an isolated pair of neutral Ni and Y atoms, lowest electronic state found, head-on collision, by centre-of-mass energy by scalar-relativistic MP2 (remark: not checked against measurements) => closest-approach distance at 300 eV 0.799 Å, closest-approach distance at 1000 eV 0.597 Å, closest-approach distance at 3000 eV 0.4157 Å
an isolated pair of neutral Al and Fe atoms, lowest electronic state found, head-on collision, by centre-of-mass energy by scalar-relativistic CCSD(T) (remark: not checked against measurements) => closest-approach distance at 10 eV 1.400 Å, closest-approach distance at 100 eV 0.885 Å, closest-approach distance at 300 eV 0.659 Å, closest-approach distance at 1000 eV 0.4382 Å, closest-approach distance at 3000 eV 0.2897 Å
free pair of neutral sodium and lutetium atoms, lowest state identified, atoms colliding head-on, vs. initial relative kinetic energy by scalar-relativistic ωB97M-V (remark: not checked against measurements) => closest-approach distance at 1000 eV 0.520 Å, closest-approach distance at 3000 eV 0.3572 Å
free pair of neutral ruthenium and barium atoms, lowest state identified, atoms colliding head-on, vs. initial relative kinetic energy by scalar-relativistic MP2 (remark: not checked against measurements; less sure, as one determinant describes the pair poorly) => closest-approach distance at 1000 eV 0.718 Å
free pair of neutral copper and ruthenium atoms, lowest state identified, atoms colliding head-on, vs. initial relative kinetic energy by scalar-relativistic PBE0 (remark: not checked against measurements) => closest-approach distance at 1 eV 1.823 Å, closest-approach distance at 3 eV 1.714 Å, closest-approach distance at 10 eV 1.523 Å, closest-approach distance at 30 eV 1.293 Å, closest-approach distance at 100 eV 1.041 Å, closest-approach distance at 300 eV 0.817 Å
an isolated pair of neutral Pd and Os atoms, lowest electronic state found, head-on collision, by centre-of-mass energy by scalar-relativistic CCSD(T) (remark: not checked against measurements; lacks spin-orbit coupling, which matters here) => closest-approach distance at 30 eV 1.434 Å, closest-approach distance at 100 eV 1.186 Å
free pair of neutral chromium and zirconium atoms, lowest state identified, atoms colliding head-on, vs. initial relative kinetic energy by scalar-relativistic r²SCAN (remark: not checked against measurements; r2SCAN's free Zr atom has a configuration that isn't the lowest in CCSD(T)) => closest-approach distance at 1 eV 1.647 Å, closest-approach distance at 3 eV 1.556 Å, closest-approach distance at 10 eV 1.408 Å, closest-approach distance at 30 eV 1.227 Å, closest-approach distance at 100 eV 1.002 Å
free pair of neutral fluorine and platinum atoms, lowest state identified, atoms colliding head-on, vs. initial relative kinetic energy by scalar-relativistic CCSD(T) (remark: not checked against measurements; lacks spin-orbit coupling, which matters here) => closest-approach distance at 1 eV 1.469 Å, closest-approach distance at 3 eV 1.416 Å, closest-approach distance at 10 eV 1.302 Å, closest-approach distance at 30 eV 1.142 Å, closest-approach distance at 100 eV 0.922 Å, closest-approach distance at 300 eV 0.711 Å
free pair of neutral calcium and indium atoms, lowest state identified, atoms colliding head-on, vs. initial relative kinetic energy by scalar-relativistic PBE0 (remark: not checked against measurements) => closest-approach distance at 1000 eV 0.600 Å, closest-approach distance at 3000 eV 0.4081 Å
free pair of neutral lithium and carbon atoms, lowest state identified, atoms colliding head-on, vs. initial relative kinetic energy by scalar-relativistic CCSD(T) (remark: not checked against measurements) => closest-approach distance at 1000 eV 0.135 Å, closest-approach distance at 3000 eV 0.0615 Å
free pair of neutral aluminum and barium atoms, lowest state identified, atoms colliding head-on, vs. initial relative kinetic energy by scalar-relativistic Hartree-Fock (remark: not checked against measurements) => closest-approach distance at 1 eV 2.456 Å, closest-approach distance at 3 eV 2.195 Å, closest-approach distance at 10 eV 1.817 Å, closest-approach distance at 30 eV 1.477 Å, closest-approach distance at 100 eV 1.110 Å, closest-approach distance at 300 eV 0.807 Å
an isolated pair of neutral I and Xe atoms, lowest electronic state found, head-on collision, by centre-of-mass energy by scalar-relativistic ωB97M-V (remark: not checked against measurements) => closest-approach distance at 1000 eV 0.754 Å, closest-approach distance at 3000 eV 0.538 Å
free pair of neutral calcium and zinc atoms, lowest state identified, atoms colliding head-on, vs. initial relative kinetic energy by scalar-relativistic LDA (remark: not checked against measurements) => closest-approach distance at 1000 eV 0.516 Å, closest-approach distance at 3000 eV 0.3477 Å
free pair of neutral lithium and cadmium atoms, lowest state identified, atoms colliding head-on, vs. initial relative kinetic energy by scalar-relativistic CCSD(T) (remark: not checked against measurements) => closest-approach distance at 1 eV 2.045 Å, closest-approach distance at 3 eV 1.712 Å, closest-approach distance at 10 eV 1.317 Å, closest-approach distance at 30 eV 1.017 Å, closest-approach distance at 100 eV 0.741 Å, closest-approach distance at 300 eV 0.513 Å
free pair of neutral aluminum and selenium atoms, lowest state identified, atoms colliding head-on, vs. initial relative kinetic energy by scalar-relativistic PBE0 (remark: not checked against measurements) => closest-approach distance at 1000 eV 0.4812 Å, closest-approach distance at 3000 eV 0.3172 Å
free pair of neutral bromine and xenon atoms, lowest state identified, atoms colliding head-on, vs. initial relative kinetic energy by scalar-relativistic LDA (remark: not checked against measurements) => closest-approach distance at 1 eV 2.335 Å, closest-approach distance at 3 eV 2.142 Å, closest-approach distance at 10 eV 1.855 Å, closest-approach distance at 30 eV 1.555 Å, closest-approach distance at 100 eV 1.228 Å, closest-approach distance at 300 eV 0.943 Å